Computed values

compound	symmetry	system	functional	remark	result
AgCuCaSr$_3$Sb$_2$	Pmm2	SL with (m, n) = (1, 1)	r2SCAN	-	theoretical band gap 0.18 eV
GaInAg$_2$O$_4$	P2/c	SL with (m, n) = (2, 2)	HSE06	doubtful	directionally averaged hole effective mass (harmonic mean) 1.131 m_e
CaMgNbN3	C2	-	r2SCAN	-	directionally averaged hole effective mass (harmonic mean) 0.617 m_e
MoNbS$_4$	R3m	SL with (m, n) = (2, 2)	BEEF-vdW	-	enthalpy of formation -0.98 eV per atom
PbCaP$_2$	I$\bar{4}$2d	-	r2SCAN	-	mean atomic volume 29.3 Å³ per atom
GaPt$_2$V	P6$_3$/mmc	-	HSE06	doubtful: it includes the strain energy of another functional's geometry	enthalpy of formation -0.60 eV per atom
Mg3Cd3S2Te4	Cm	-	HLE16	-	directionally averaged hole effective mass (harmonic mean) 0.554 m_e
SnTeSe	P3m1	3 + 3 superlattice	rev-vdW-DF2	-	DOS within ~0.4 eV of E$_F$ 0.473 states/eV per atom
GaAlTe$_2$	P4/nmm	SL with (m, n) = (4, 4)	r2SCAN	-	DOS within ~0.4 eV of E$_F$ 0.407 states/eV per atom
SnIr$_2$Zr	Cmcm	-	vdW-DF-cx	-	theoretical band gap 0.00 eV
Ga$_2$SbAs	P3m1	SL with (m, n) = (3, 3)	PBEsol	-	mean atomic volume 25.6 Å³ per atom
AuBaP	I$\bar{4}$m2	-	PBEsol	-	theoretical band gap 0.00 eV
LaYAl2O6	P4/mmm	1 + 1 superlattice	HSE06	-	enthalpy of formation -3.44 eV per atom
AuPtAg$_4$	P$\bar{3}$m1	SL with (m, n) = (1, 1)	EAM (force field)	-	B$_0$ 128 GPa
AgAl	P$\bar{3}$m1	SL with (m, n) = (2, 2)	rSCAN	-	DOS within ~0.4 eV of E$_F$ 0.268 states/eV per atom
Ru3AsP	P3m1	1 + 1 superlattice	PET-OMAD-S (machine-learned potential)	-	B$_0$ 211 GPa
SbP$_5$	Cm	-	PET-OMAD-S (machine-learned potential)	-	mean atomic volume 19.6 Å³ per atom
Pt$_3$Fe$_3$Ti$_2$	Pmmm	-	PBEsol	doubtful	enthalpy of formation -0.58 eV per atom
ZnHg5SeSTe4	P3m1	1/1 superlattice	r2SCAN	-	ρ 7.369 g/cm³; nearest-neighbor distance averaged over all atoms 2.678 Å; lattice constant a 4.476 Å; unit cell dimension c 21.94 Å; mean nearest-neighbour distance of S 2.550 Å; mean nearest-neighbour distance of Se 2.448 Å
GaNiIrLi	F$\bar{4}$3m	-	RPA@r2SCAN	-	enthalpy of formation -0.37 eV per atom
SnPb$_3$Se$_2$Te$_2$	Cm	-	MACE-MPA-0 (machine-learned potential)	-	B$_0$ 36 GPa
SnZrS$_2$TeSe	Cc	SL with (m, n) = (1, 1)	PBEsol	-	mean atomic volume 25.6 Å³ per atom
CeIrSi	I41md	-	r2SCAN	-	DOS within ~0.4 eV of E$_F$ 2.115 states/eV per atom
Sb$_3$Te$_2$	R$\bar{3}$m	-	PET-OMat-S (machine-learned potential)	doubtful: it relaxed to a cell whose proportions differ from the given one's by over 8%	mean atomic volume 32.3 Å³ per atom